Computed values

monoclinic Ag₂AlInO₄ in No. 12 by DFT (LDA) (remark: doubtful) → directionally averaged hole effective mass (harmonic mean) 0.879 m_e
monoclinic LaSc₂In₂N₅ in No. 12 by GW (G0W0@r2SCAN) → calculated band gap 2.2 eV
tetragonal Be₂Hg₂ZnS₅ in No. 119 by MACE-MPA-0 (machine-learned potential) (remark: without LO-TO splitting) → top zone-centre optical mode 515 cm-1
cubic HfRuNiAl in No. 216 by WC → calculated band gap 0.0 eV